Calculated properties

Task: estimate the LDA result for a parallel MgCl<sub>2</sub>-on-SnS<sub>2</sub> bilayer undergoing a sliding-induced stacking transition from AbC AbC to AbC BcA (sites lettered from the bottom, anions in capitals, strained to a common lattice) (remark: not checked against measurements).
Answer: lattice parameter a 3.598 Å, change in the electrostatic potential discontinuity, top-side minus bottom-side vacuum -31.6 mV, switchable P_2D (half the absolute change in vertical dipole per area) 0.140 pC/m, barrier for layer sliding away from the AbC AbC registry 11.25 meV per unit cell, sliding energy barrier per unit area, starting from AbC AbC stacking 1.003 meV Å⁻² and energy barrier for sliding out of AbC BcA stacking 10.10 meV per unit cell

Task: estimate the rev-vdW-DF2 result for a parallel bilayer of CdI2-type ZnCl2 on PtS2 sliding from AbC AbC to AbC BcA stacking (sites lettered from the bottom, anions in capitals, strained to a common lattice) (remark: not checked against measurements).
Answer: lattice parameter a 3.548 Å, change in the electrostatic potential discontinuity, top-side minus bottom-side vacuum -68.5 mV, switchable P_2D (half the absolute change in vertical dipole per area) 0.303 pC/m and max. interlayer shear stress τ<sub>max</sub> leaving AbC AbC stacking order 308 MPa

Q: What does optB86b-vdW give for a bilayer of BiTeI (Te-Bi-I from the bottom) sliding from AbC AcB to AbC BaC stacking (sites lettered from the bottom, anions in capitals) (remark: not checked against measurements)?
A: The a (fixed at the monolayer value) is 4.341 Å, the change in the electrostatic potential discontinuity, top-side minus bottom-side vacuum is -43.5 mV and the switchable P_2D (half the absolute change in vertical dipole per area) is 0.193 pC/m.

Task: estimate the LDA result for a bilayer of PtSSe (S-Pt-Se from the bottom) on HfS2 sliding from AbC AbC to AbC BcA stacking (sites lettered from the bottom, anions in capitals, strained to a common lattice) (remark: not checked against measurements).
Answer: lattice parameter a 3.580 Å, change in the electrostatic potential discontinuity, top-side minus bottom-side vacuum 168.7 mV, switchable P_2D (half the absolute change in vertical dipole per area) 0.747 pC/m, barrier for layer sliding away from the AbC AbC registry 46.36 meV per unit cell, sliding energy barrier per unit area, starting from AbC AbC stacking 4.176 meV Å⁻² and energy barrier for sliding out of AbC BcA stacking 4.57 meV per unit cell

Task: estimate the rev-vdW-DF2 result for a bilayer of H-MoSTe (Te-Mo-S from the bottom) on H-MoSTe (S-Mo-Te from the bottom) sliding from AbA BcB to AbA CaC stacking (sites lettered from the bottom, anions in capitals) (remark: not checked against measurements).
Answer: a (fixed at the monolayer value) 3.342 Å, change in the electrostatic potential discontinuity, top-side minus bottom-side vacuum 43.5 mV, switchable P_2D (half the absolute change in vertical dipole per area) 0.192 pC/m, 2D stiffness coefficient C11 of a single layer 110.9 N/m and 2D stiffness coefficient C12 of a single layer 23.5 N/m

Task: estimate the rev-vdW-DF2 result for a parallel GaSe homobilayer undergoing a sliding-induced stacking transition from AbbA BccB to AbbA CaaC (at +2% biaxial strain, sites lettered from the bottom, anions in capitals) (remark: not checked against measurements).
Answer: a (fixed at the monolayer value for the given strain) 3.858 Å, change in the electrostatic potential discontinuity, top-side minus bottom-side vacuum 42.8 mV, switchable P_2D (half the absolute change in vertical dipole per area) 0.190 pC/m, 2D stiffness coefficient C11 of a single layer 62.6 N/m and 2D stiffness coefficient C12 of a single layer 11.7 N/m

Task: estimate the optB86b-vdW result for a bilayer of BiTeCl (Te-Bi-Cl from the bottom) sliding from AbC AbC to AbC BcA stacking (sites lettered from the bottom, anions in capitals) (remark: not checked against measurements).
Answer: a (fixed at the monolayer value) 4.236 Å, change in the electrostatic potential discontinuity, top-side minus bottom-side vacuum 50.5 mV and switchable P_2D (half the absolute change in vertical dipole per area) 0.223 pC/m

Task: estimate the r²SCAN+rVV10 result for an antiparallel bilayer of CdI2-type ZnBr2 on HfSe2 sliding from AbC AcB to AbC BaC stacking (sites lettered from the bottom, anions in capitals, strained to a common lattice) (remark: not checked against measurements).
Answer: lattice parameter a 3.739 Å, equibiaxial strain in the HfSe<sub>2</sub> layer -0.26 %, biaxial strain of the CdI2-type ZnBr2 layer 0.40 %, change in the electrostatic potential discontinuity, top-side minus bottom-side vacuum -49.5 mV, switchable P_2D (half the absolute change in vertical dipole per area) 0.219 pC/m and E<sub>bind</sub> in the AbC AcB configuration 14.65 meV Å⁻²

Q: What does PBEsol give for an α-In<sub>2</sub>Se<sub>3</sub>-type monolayer of AlGaSeTe<sub>2</sub> with Te-Al-Se-Ga-Te stacking from the bottom (relaxed from a polar start, fourfold metal below and sixfold above) (remark: not checked against measurements; the polar form is unstable; another form is lower than the polar one)?
A: The lattice parameter a is 4.017 Å, the thickness between the outermost atomic planes is 6.54 Å, the z<sub>X</sub>,mid − (z<sub>M1</sub> + z<sub>M2</sub>)/2 is 0.389 Å, the 2D electric polarization along the upward surface normal is -8.02 pC/m and the ΔV (vacuum above minus vacuum below) is -0.906 V.

Q: What does LDA give for a parallel bilayer of MoSi2N4 sliding from AbBcBbA BcCaCcB to AbBcBbA CaAbAaC stacking (under a vertical pressure of 2 GPa, sites lettered from the bottom, anions in capitals) (remark: not checked against measurements)?
A: The a (fixed at the monolayer value) is 2.878 Å, the change in the electrostatic potential discontinuity, top-side minus bottom-side vacuum is -427.8 mV, the switchable P_2D (half the absolute change in vertical dipole per area) is 1.894 pC/m, the sliding energy barrier is 17.96 meV per unit cell, the sliding energy barrier per unit area is 2.503 meV Å⁻² and the peak shear stress between the layers is 754 MPa.

Q: What does r²SCAN+rVV10 give for an antiparallel bilayer of CdI2-type ZnCl2 sliding from AbC AcB to AbC BaC stacking (sites lettered from the bottom, anions in capitals)?
A: The a (fixed at the monolayer value) is 3.526 Å.

Task: estimate the optB86b-vdW result for a bilayer of α-In2Se3-type In2S3 (fourfold side up) on α-In2Se3-type In2S3 (fourfold side down) sliding from AbBcA BaCcB to AbBcA CbAaC stacking (under a vertical pressure of 4 GPa, sites lettered from the bottom, anions in capitals) (remark: not checked against measurements; a layer's own planes slip at some shifts, so it may keep its form only by symmetry).
Answer: a (fixed at the monolayer value) 3.882 Å, change in the electrostatic potential discontinuity, top-side minus bottom-side vacuum -50.0 mV and switchable P_2D (half the absolute change in vertical dipole per area) 0.221 pC/m

Q: What does r²SCAN+rVV10 give for two MoSSe layers sliding from AbA BcB to AbA CaC stacking, the top one Se-Mo-S and the bottom one S-Mo-Se from below (at +2% biaxial strain, sites lettered from the bottom, anions in capitals) (remark: not checked against measurements)?
A: The a (fixed at the monolayer value for the given strain) is 3.300 Å, the absolute electrostatic potential step across an isolated MoSSe layer on this lattice is 0.723 V, the change in the electrostatic potential discontinuity, top-side minus bottom-side vacuum is 85.3 mV, the switchable P_2D (half the absolute change in vertical dipole per area) is 0.378 pC/m, the E<sub>b</sub> is 20.64 meV Å⁻² and the sliding energy barrier is 14.63 meV per unit cell.

Q: What does r²SCAN+rVV10 give for an antiparallel bilayer of GaSe-type AlSe on SnS2 sliding from AbC AccA to AbC BaaB stacking (sites lettered from the bottom, anions in capitals, strained to a common lattice) (remark: not checked against measurements)?
A: The lattice parameter a is 3.699 Å, the equibiaxial strain in the SnS<sub>2</sub> layer is 1.19 %, the biaxial strain of the GaSe-type AlSe layer is -1.14 %, the change in the electrostatic potential discontinuity, top-side minus bottom-side vacuum is -43.9 mV, the switchable P_2D (half the absolute change in vertical dipole per area) is 0.194 pC/m and the interlayer binding energy (in AbC AccA stacking) is 14.93 meV/Å².

Q: What does LDA give for a parallel bilayer of boron phosphide sliding from Ab Bc to Ab Ca stacking (sites lettered from the bottom, anions in capitals) (remark: not checked against measurements)?
A: The a (fixed at the monolayer value) is 3.181 Å, the change in the electrostatic potential discontinuity, top-side minus bottom-side vacuum is -292.4 mV, the switchable P_2D (half the absolute change in vertical dipole per area) is 1.294 pC/m, the sliding energy barrier is 12.32 meV per unit cell, the sliding energy barrier per unit area is 1.405 meV Å⁻² and the peak shear stress between the layers is 383 MPa.

Q: What does rev-vdW-DF2 give for a bilayer of α-In2Se3-type Al2Se3 (fourfold side up) on α-In2Se3-type Al2Se3 (fourfold side down) sliding from AbBcA BcAaB to AbBcA CaBbC stacking (sites lettered from the bottom, anions in capitals) (remark: not checked against measurements)?
A: The a (fixed at the monolayer value) is 3.765 Å.